Simulation summary

Ca2AgSi3 (Fmmm, No. 69) | LAK | DOS within ~0.4 eV of EF 0.162 states/eV per atom
ZrTaC2 (P3m1, No. 156), neutral vacancy on the Zr sublattice (site 2 of 3), 36-atom host supercell | GGA-PBEsol | DOS within ~0.4 eV of EF 0.295 states/eV per atom
Pd2SnSe3 (P-3) | rev-vdW-DF2 | DOS within ~0.4 eV of EF 0.506 states/eV per atom
Y2MnIr4Si3 (P-4m2, No. 115), substitutional Sc impurity at the Y site, substitution level 1/8 | HSE06 (remark: not the ground state; doubtful: the cells may differ in a second way, such as a distortion that only some of them made, so their differences needn't come from the stated change) | DOS within ~0.4 eV of EF 0.310 states/eV per atom | spin polarization P close to the Fermi level 5.85 % | M_tot per cell 17.01 μB | largest on-site spin moment 4.120 μB
Ca2PtAl3 (R-3m) | r²SCAN+SOC | DOS within ~0.4 eV of EF 0.413 states/eV per atom
Hf4Ni2AsP (P-1) | optB88-vdW | DOS within ~0.4 eV of EF 0.667 states/eV per atom
Cr2Ti3Hf2N7 (R3m, No. 160) | v2-sregTM | DOS within ~0.4 eV of EF 0.311 states/eV per atom | spin polarization P close to the Fermi level -24.86 % | largest on-site spin moment 2.325 μB
YPtPdIn (P63mc), Ti substituting for Y, 1 in 8 | r²SCAN+SOC | DOS within ~0.4 eV of EF 0.540 states/eV per atom
RuPdGa2 (Fm-3m, No. 225), neutral Pd-on-Ga antisite, 32-atom host supercell | LDA | DOS within ~0.4 eV of EF 0.396 states/eV per atom
Ba2YbB2O6Cl (P21/m) | HSE06 | DOS within ~0.4 eV of EF 0.208 states/eV per atom
Pd2AuZn3 (P4/mmm) | r²SCAN+SOC | DOS within ~0.4 eV of EF 0.289 states/eV per atom
PtPd6Ag (Fm-3m, No. 225), substitutional Cd impurity at the Pd site, substitution level 1/24 | GGA-PBEsol | DOS within ~0.4 eV of EF 1.270 states/eV per atom
Zr6CoIn2 (P-62m, No. 189) | GGA-PBEsol | DOS within ~0.4 eV of EF 1.112 states/eV per atom
BaIr (P63/mmc), neutral Ba vacancy, 32-atom cell | r²SCAN (remark: doubtful) | DOS within ~0.4 eV of EF 0.603 states/eV per atom
HfPo (P63/mmc), (11-20) surface, 9.3 Å film | r²SCAN+SOC | DOS within ~0.4 eV of EF 0.565 states/eV per atom
Ni8Al (I4/mmm), neutral N interstitial, 27-atom cell | r²SCAN | DOS within ~0.4 eV of EF 0.955 states/eV per atom | spin polarization P close to the Fermi level -58.21 % | M_tot per cell 11.85 μB | largest on-site spin moment 0.627 μB
SrScPt2In (I-4m2) | r²SCAN | DOS within ~0.4 eV of EF 0.613 states/eV per atom
Hf5C3Si2 (C2/m), neutral C vacancy (site 2 of 2), 30-atom cell | GGA-PBEsol | DOS within ~0.4 eV of EF 0.374 states/eV per atom
WNbS4 (P-6m2, No. 187), substitutional Re impurity at the Nb site, substitution level 1/4 | GFN1-xTB (tight binding) (remark: doubtful: it relaxed to a cell whose proportions differ from the given one's by over 8%) | DOS within ~0.4 eV of EF 0.365 states/eV per atom
Ba2Sr2Ca3 (R-3m, No. 166) | r²SCAN+D3(BJ)-ATM | DOS within ~0.4 eV of EF 1.377 states/eV per atom
Te3As4 (R-3m), P substituting for As (3-fold site), 1 in 16 | HSE06+D3(BJ) (remark: doubtful) | DOS within ~0.4 eV of EF 0.191 states/eV per atom
Sc4Zn3Al (R-3m, No. 166), neutral Zn-on-Sc antisite (8-fold site), 32-atom host supercell | r²SCAN+D3(BJ) | DOS within ~0.4 eV of EF 0.648 states/eV per atom
CaY2Te3 (P-3m1, No. 164) | r²SCAN | DOS within ~0.4 eV of EF 0.378 states/eV per atom
Nb2W2S7Te (P3m1, No. 156), substitutional Sb impurity at the Nb site (3-fold site), dopant: Sb, 25% | rVV10 | DOS within ~0.4 eV of EF 0.394 states/eV per atom